{"formula": "orthorhombic GeMoZr", "sg": "#62", "case": "(1 0 0) surface plane, d_slab = 3.5 Å", "xc": "r2SCAN", "WF [eV]": 3.34}
{"formula": "hexagonal CuNi₃Y₂", "sg": "#194", "case": "(10-10) surface plane, d_slab = 8.8 Å", "xc": "r²SCAN+rVV10", "WF [eV]": 3.20}
{"formula": "tetragonal Co₂FePt", "sg": "#119", "case": "(1 0 0) surface plane, d_slab = 3.6 Å", "xc": "HISS", "remark": "doubtful: the run may have ended in a false, metastable or unconverged electronic or spin state", "WF [eV]": 4.44}
{"formula": "Ca3Ag3AsSb2", "sg": "P-62m", "case": "(10-10) surface, 19.0 Å film", "xc": "SCAN+rVV10", "WF [eV]": 3.07}
{"formula": "hexagonal TaTi₂Zn₆", "sg": "#191", "case": "(10-10) surface plane, d_slab = 6.3 Å", "xc": "HSE06", "WF [eV]": 4.69}
{"formula": "trigonal AlCuW", "sg": "#151", "case": "(0001) surface plane, d_slab = 8.5 Å", "xc": "r2SCAN", "WF [eV]": 4.53}
{"formula": "tetragonal CuFeHf₂", "sg": "#123", "case": "(1 1 0) surface plane, d_slab = 4.4 Å", "xc": "HSE12", "remark": "doubtful", "WF [eV]": 3.78}
{"formula": "rhombohedral BiMg₃Y₄", "sg": "#166", "case": "(10-10) surface plane, d_slab = 7.7 Å", "xc": "HSE06", "WF [eV]": 3.24}
{"formula": "rhombohedral LaP₂Sc", "sg": "#166", "case": "(10-10) surface plane, d_slab = 11.5 Å", "xc": "LDA", "WF [eV]": 3.25}
{"formula": "monoclinic Al₂GaMg₂", "sg": "#10", "case": "(0 0 1) surface plane, d_slab = 6.9 Å", "xc": "r2SCAN", "remark": "doubtful", "WF [eV]": 4.10}
{"formula": "rhombohedral AlTi", "sg": "#166", "case": "(0001) surface plane, d_slab = 9.1 Å", "xc": "PBEsol", "WF [eV]": 4.46}
{"formula": "orthorhombic IrSiTa", "sg": "#62", "case": "(0 0 1) surface plane, d_slab = 3.6 Å", "xc": "PBEsol", "WF [eV]": 4.29}
{"formula": "Ti4FeNi", "sg": "Cmmm", "case": "(010) surface, 14.3 Å film", "xc": "r²SCAN+rVV10", "remark": "doubtful", "WF [eV]": 3.90}
{"formula": "Ag8Cu", "sg": "P-1", "case": "(001) surface, 18.3 Å film", "xc": "vdW-DF3-opt1", "WF [eV]": 4.43}
{"formula": "tetragonal Pd₄Sc₅Zn", "sg": "#123", "case": "(1 0 1) surface plane, d_slab = 9.6 Å", "xc": "HSE06", "WF [eV]": 3.68}
{"formula": "hexagonal Co₅Cu", "sg": "#187", "case": "(11-20) surface plane, d_slab = 7.4 Å", "xc": "HISS", "remark": "doubtful: the run may have ended in a false, metastable or unconverged electronic or spin state", "WF [eV]": 4.38}